Calculated properties

Task: estimate the r2SCAN on r2SCAN+rVV10 geometries result for a surface N atom (bonded to 2 Si, and to Al of the adsorbate; 1.5 Å below the adsorbate-free surface's top heavy atom) beside the adsorbed product of the step N-H* + AlMe2Cl → N-AlMeCl* + CH4 on NH2/NH-terminated β-Si3N4(0001) with 6.0 NH2 nm⁻² and 6.0 NH nm⁻² (adsorbed at an areal density of 0.67/nm²) (remark: the product may have lower forms).
Answer: ground-state q_Bader(N) -2.32 e and Bader charge of N with the core hole (hole charge included) -1.72 e

Q: What does DFT (r2SCAN) give for C on O's site next to N on O's site in alpha-quartz SiO2 (P3221) (charge +1, atom: N with 1 C at 1.33 Å and 2 Si at 1.84 to 1.89 Å, part of the defect)?
A: The N Bader charge q (ground state) is -1.73 e.

Q: What does r2SCAN on r2SCAN+rVV10 geometries give for an N atom (bonded to C and N, and to Ru of the surface) of intact adsorbed 1,2,4-triazole on Ru(0001) slab with H adatoms in threefold fcc sites at full monolayer coverage (adsorbed at an areal density of 0.99/nm²)?
A: The ground-state q_Bader(N) is -0.74 e, the Bader charge of N with the core hole (hole charge included) is -0.80 e and the increase in the adsorbate's Bader electron population with the core hole (an overestimate of the charge transfer) is 0.63.

Q: What does r2SCAN on r2SCAN+rVV10 geometries give for a surface N atom (bonded to 5 Ti, and to Si of the adsorbate; 0.2 Å above the adsorbate-free surface's top heavy atom) beside intact adsorbed SiHCl3 on bare TiN(100) (coverage 0.86 per nm²) (remark: at best metastable, as a reacted form is lower)?
A: The ground-state q_Bader(N) is -2.07 e and the Bader charge of N with the core hole (hole charge included) is -1.65 e.

Task: estimate the r2SCAN on r2SCAN+rVV10 geometries result for a surface N atom (bonded to 3 H and Al; donating an H bond to F, donating an H bond to N; 0.1 Å above the adsorbate-free surface's top heavy atom) beside reacted HF (split into F (with no bond to the surface) and H (on N)) on (10-10) surface of AlN with one NH2 group bound to each outermost aluminum atom and one hydrogen atom to each outermost nitrogen atom (adsorbed at an areal density of 1.08/nm²) (remark: other products may be lower).
Answer: ground-state q_Bader(N) -1.54 e and Bader charge of N with the core hole (hole charge included) -1.42 e

Task: estimate the r2SCAN on r2SCAN+rVV10 geometries result for an N atom (bonded to N and O) of intact adsorbed N2O on clean (-111)-oriented monoclinic HfO2 surface (adsorbed at an areal density of 0.76/nm²).
Answer: ground-state q_Bader(N) -0.06 e

Task: estimate the DFT (r2SCAN) result for an O interstitial defect in alpha-GaN (charge state 0).
Answer: Bader charge of one N atom 4.5 Å from the defect center -1.63 e